DFT results

With r²SCAN, we obtain for BaSrO2 [R-3m, rhombohedral] an electronic permittivity by r2SCAN of 3.75.
With r²SCAN, we obtain for Ca4H5(NH)(NH2) [Cm, monoclinic] an electronic permittivity by r2SCAN of 3.69.
With r²SCAN, we obtain for Rb2W2O7 [C2/c, monoclinic] an electronic permittivity by r2SCAN of 2.59.
Calculations on Na2Ti3O7 [P21/m, monoclinic] with r²SCAN yield an electronic permittivity by r2SCAN of 4.18.
Calculations on AgBiS2 [Fd-3m, cubic] with r²SCAN yield an electronic permittivity by r2SCAN of 14.68.
Calculations on Mg5PtV12O36 [P-1] with r²SCAN yield an electronic permittivity by r2SCAN of 5.46.
Calculations on CsInH4 [Pnma, orthorhombic] with r²SCAN yield an electronic permittivity by r2SCAN of 2.71.
Calculations on Hg3CdSn4(BO3)8 [R-3, rhombohedral] with r²SCAN yield an electronic permittivity by r2SCAN of 3.66.
Calculations on InAl3Sb4 [I-42m, tetragonal] with r²SCAN yield an electronic permittivity by r2SCAN of 11.10.
With r²SCAN, we obtain for cubic As4O6 an electronic permittivity by r2SCAN of 3.22.
With r²SCAN, we obtain for YWB4 [Pbam, orthorhombic] an electronic permittivity by r2SCAN of 29.15.
Calculations on Al4Si3P8 [P3m1] with r²SCAN yield an electronic permittivity by r2SCAN of 9.10.
With r²SCAN, we obtain for MgReCN [P63mc] an electronic permittivity by r2SCAN of 12.20.
Calculations on ZnAl2As2Te [Cmc21, orthorhombic] with r²SCAN yield an electronic permittivity by r2SCAN of 8.23.
With r²SCAN, we obtain for Sr2LaN2Cl [P-3m1, trigonal] an electronic permittivity by r2SCAN of 5.47.
With r²SCAN, we obtain for Sr6YAl(BO3)6 [R-3] an electronic permittivity by r2SCAN of 3.01.